First-principles data

Task: estimate the SevenNet-0 (machine-learned potential) result for FeCo4Ni7 [P-1].
Answer: lowest optical phonon at the zone centre (negative if imaginary) 113.4 cm⁻¹